DFT results

monoclinic Ag$_2$Mg$_2$Fe(AsO$_4$)$_3$ (C2/c, no. 15) (temperature: 300) was studied in r2SCAN+U (remark: without scattering by spins), where its lattice thermal conductivity in its best direction at 300 K by the Boltzmann equation in r2SCAN+U equals 2.23 W/(m K), its mean lattice thermal conductivity with one isotope of each element at 300 K by the Boltzmann equation in r2SCAN+U equals 1.87 W/(m K), its lattice thermal conductivity along a at 300 K by the Boltzmann equation in r2SCAN+U equals 2.05 W/(m K), its lattice thermal conductivity along b at 300 K by the Boltzmann equation in r2SCAN+U equals 1.33 W/(m K) and its lattice thermal conductivity along c at 300 K by the Boltzmann equation in r2SCAN+U equals 2.13 W/(m K). Within r2SCAN+U, langbeinite-type Cs$_2$Ni$_2$Mo$_3$O$_{12}$ (temperature: 300) (remark: without scattering by spins) is found to have a lattice thermal conductivity in its best direction at 300 K by the Boltzmann equation in r2SCAN+U of 0.89 W/(m K), a mean lattice thermal conductivity with one isotope of each element at 300 K by the Boltzmann equation in r2SCAN+U of 0.89 W/(m K), a lattice thermal conductivity along a at 300 K by the Boltzmann equation in r2SCAN+U of 0.89 W/(m K), a lattice thermal conductivity along b at 300 K by the Boltzmann equation in r2SCAN+U of 0.89 W/(m K) and a lattice thermal conductivity along c at 300 K by the Boltzmann equation in r2SCAN+U of 0.89 W/(m K).